Calculated properties

PBEsol + Boltzmann transport gives ruthenium antimonide (RuSb) (Pnma, no. 62) (remark: the same calculation in r2SCAN missed its lab check; the mean free path is too short for Boltzmann transport to be reliable) a phonon-limited electrical resistivity along a at 673 K of 229 micro-ohm cm, a b-axis phonon-limited resistivity at 673 K of 71.3 micro-ohm cm, an electrical resistivity due to phonon scattering at 673 K, current along c of 159 micro-ohm cm and a direction-averaged phonon-limited resistivity at 673 K of 122 micro-ohm cm.

RPBE + Boltzmann transport predicts that Al8Mo3 intermetallic (C2/m, no. 12) (remark: the same calculation in r2SCAN missed its lab check; it has a gap in HSE06, so may be no metal) has a phonon-limited electrical resistivity along the a axis at 673 K, ρxx of 320 micro-ohm cm, a phonon-limited resistivity at 673 K, yy component, along b of 728 micro-ohm cm, a phonon-limited resistivity at 673 K, zz component of 357 micro-ohm cm, a phonon-limited ρxz at T = 673 K of -98.7 micro-ohm cm and a direction-averaged phonon-limited resistivity at 673 K of 382 micro-ohm cm.

RPBE + Boltzmann transport gives LiIr intermetallic (P-6m2, no. 187) (remark: the same calculation in r2SCAN missed its lab check) a phonon-limited electrical resistivity along a at 673 K of 16.3 micro-ohm cm, an electrical resistivity due to phonon scattering at 673 K, current along c of 3730 micro-ohm cm and a direction-averaged phonon-limited resistivity at 673 K of 24.4 micro-ohm cm.

PBEsol + Boltzmann transport predicts that magnesium palladium phosphide (MgPd5P) (P4/mmm, no. 123) (remark: the same calculation in r2SCAN missed its lab check) has a phonon-limited electrical resistivity along a at 673 K of 31.4 micro-ohm cm, an electrical resistivity due to phonon scattering at 673 K, current along c of 20.8 micro-ohm cm and a direction-averaged phonon-limited resistivity at 673 K of 26.8 micro-ohm cm.